DFT results

Within DFT-r2SCAN, a (110) thin film of AgLa5Zn4 (about 8 Å thick, with Li for the outermost Ag) is found to have a density of states within about 0.2 eV of the Fermi level of 0.914 states/eV per atom. Within DFT-r2SCAN, the (0001) surface plane of hexagonal CaCu3Mg3 in P63/m (4.2 Å film) is found to have a mean distance to the nearest neighbour of 2.582 Å, a distance between the film's outermost nuclei of 3.434 Å and a shortest distance between two atoms of 2.468 Å. Within DFT-r2SCAN, the (0 1 0) surface plane of monoclinic BrHORb2 in P21/m (8.8 Å film) is found to have a calculated smallest direct gap of 3.908 eV. cubic FRb3Te in Pm-3m was studied in DFT-r2SCAN, where its bulk modulus equals 21 GPa. Within PET-MAD-S 1.6 (machine-learned potential), a neutral Hf vacancy (V_{Hf}) in hexagonal ordered Hf0.5Zr0.5Sb0.5As0.5 in P-6m2 (32-atom cell, from the pure elements) is found to have a formation energy of 1.66 eV. The (1 0 0) surface plane of tetragonal PdZn3 in I4/mmm (3.8 Å film) was studied in DFT-PBEsol, where its mean distance to the nearest neighbour equals 2.547 Å, its distance between the film's outermost nuclei equals 3.227 Å and its shortest distance between two atoms equals 2.522 Å. The (1 1 0) surface plane of orthorhombic B2Hf2In in Cmmm (12.1 Å film) was studied in r²SCAN+SOC, where its density of states within about 0.2 eV of the Fermi level equals 0.339 states/eV per atom. Within DFT-HSE06, Hf-site Bi (Bi_{Hf}) in t-HfO2 (1 in 16) is found to have a lattice constant a of 3.591 Å, a lattice constant c of 5.219 Å, a mean distance from the doped site to its 4 nearest neighbours of 2.157 Å and a change in volume per atom of 1.488 %. Within DFT-r2SCAN, Te-site Sb (Sb_{Te}) (site 2 of 2) in tetragonal Cu2LaO2Te2Y in P4mm (1 in 8) is found to have a lattice constant a of 4.073 Å, a lattice constant c of 9.446 Å, a mean distance from the doped site to its 4 nearest neighbours of 2.568 Å and a change in volume per atom of 0.156 %. Zn-site Cd (Cd_{Zn}) (11-fold site) in orthorhombic AuIr2Zn4 in Cmmm (1 in 16) was studied in vdW-DF2 (remark: doubtful: it includes the strain energy of another functional's geometry), where its substitution energy equals 0.60 eV. Within HSE06+D3, an atomically thin sheet of monoclinic AsClSe in C2/m (3 layers) is found to have an electron effective mass of 0.48 electron masses. The (11-20) surface plane of rhombohedral AcCsS2 in R-3m (8.9 Å film) was studied in DFT-PBEsol, where its ionization energy equals 4.11 eV. monoclinic GeLu2O7Si in Cm was studied in DFT-PBEsol, where its bulk modulus equals 142 GPa. Within DFT-r2SCAN, tetragonal Au2Cr in I4/mmm is found to have a lattice constant a of 3.460 Å and a lattice constant c of 8.518 Å. The (11-20) surface plane of rhombohedral Nb3PdS6 in R-3 (8.7 Å film) was studied in DFT-HSE06 (remark: doubtful: it includes the strain energy of another functional's geometry), where its surface energy equals 0.24 J/m². In-site Cd (Cd_{In}) in tetragonal ordered ZrPdAgIn0.5Al0.5 in P-4m2 (1 in 4) was studied in HSE12s, where its density of states within about 0.4 eV of the Fermi level equals 0.380 states/eV per atom.